Formula, Symmetry, System, Theory, Volume [Å³/atom]
Hg1 Mg2 Te5 Zn2, "I-4m2, #119", under 1.5 GPa, SCAN, 30.5
ordered Ga0.4Al0.6P, "I-4m2, #119", under 3 GPa, DFT-r2SCAN, 19.7
Al1 Ga2 In1 Sb4, "Amm2, #38", -, DFT-PBEsol, 30.2
WV3C4, Amm2, -, DFT-PBEsol, 11.5